Calculated properties

Compound  Symmetry  Theory  Remark  net magnetization [Bohr magnetons per atom]
PtTiO<sub>4</sub>  Cmmm, No. 65  r2SCANh  -  0.0
Ta<sub>9</sub>MnFe<sub>10</sub>Sb<sub>10</sub>  Pmm2, No. 25  DFT (r2SCAN)  the magnetic order is undecided  0.1
Y<sub>3</sub>N<sub>2</sub>S  P-3m1, No. 164  DFT (r2SCAN)  -  0.0
CaIn<sub>2</sub>Se<sub>3</sub>  P-3m1, No. 164  r2SCAN+rVV10  -  0.0
Li<sub>2</sub>MgHg  Fm-3m, No. 225  DFT (r2SCAN)  -  0.0
RbZnBrCl2  Pnma  DFT (r2SCAN)  -  0.0
MgPdCu2AgBi  Cm  DFT (r2SCAN)  -  0.0
Mg<sub>2</sub>RuH<sub>4</sub>  Cmcm, No. 63  DFT (r2SCAN)  -  0.0
Sc<sub>2</sub>Ti<sub>2</sub>WIn  P4/mmm, No. 123  DFT-PBEsol  -  0.0
ZrTiO<sub>4</sub>  I4<sub>1</sub>/amd, No. 141  r2SCAN+U  -  0.0
ErMgHg2  Fm-3m  DFT (r2SCAN)  4f moments left out  0.0
K<sub>7</sub>Ba<sub>5</sub>Cu<sub>7</sub>O<sub>12</sub>  C2/m, No. 12  r2SCAN+U  -  0.0
Ge<sub>2</sub>Po<sub>3</sub>  R-3m, No. 166  DFT (r2SCAN)  -  0.0
SbTe<sub>3</sub>  R-3m, No. 166  rev-vdW-DF2  -  0.0
K<sub>5</sub>Ni<sub>6</sub>O<sub>12</sub>  P1, No. 1  r2SCAN+U  the magnetic order is undecided  0.0
Sc3Pd2Au4  I4/mmm  DFT (r2SCAN)  -  0.0
K<sub>2</sub>HgCd<sub>3</sub>Te<sub>5</sub>  P-1, No. 2  DFT (r2SCAN)  -  0.0
Pt5SbSe3  P-1  DFT (r2SCAN)  -  0.0
LaAl<sub>3</sub>C<sub>3</sub>  P6<sub>3</sub>/mmc, No. 194  DFT (r2SCAN)  -  0.0
TbTa4Fe10Al5  I4/mmm  DFT (r2SCAN)  4f moments left out  0.0
Zr3Cu2AlN  Fd-3m  DFT-PBEsol  -  0.0
Lu<sub>2</sub>In<sub>2</sub>Te<sub>3</sub>Se  R3m, No. 160  DFT (r2SCAN)  -  0.0
InSiSe3  C2/m  r2SCAN+rVV10  -  0.0
LiGa<sub>3</sub>  P4<sub>2</sub>/mnm, No. 136  DFT (r2SCAN)  -  0.0
CuPd4O5  C2/c  r2SCAN+U  -  0.0
ScAl4  Cmmm  DFT (r2SCAN)  -  0.0
ScZr<sub>4</sub>AlSi<sub>2</sub>N  C2/m, No. 12  DFT-PBEsol  -  0.0
Hf<sub>3</sub>NbB<sub>2</sub>BiS  P3m1, No. 156  DFT (r2SCAN)  -  0.0
ScWB<sub>4</sub>  Cmmm, No. 65  DFT (r2SCAN)  -  0.0
Mn<sub>4</sub>Co<sub>8</sub>Ga<sub>3</sub>Si  R-3m, No. 166  DFT (r2SCAN)  the magnetic order is undecided  1.1
Ca<sub>2</sub>Rh<sub>3</sub>In  P6<sub>3</sub>/mmc, No. 194  DFT (r2SCAN)  -  0.0
Cs<sub>2</sub>Li<sub>2</sub>HfO<sub>4</sub>  Cmce, No. 64  hybrid DFT (HSE06)  -  0.0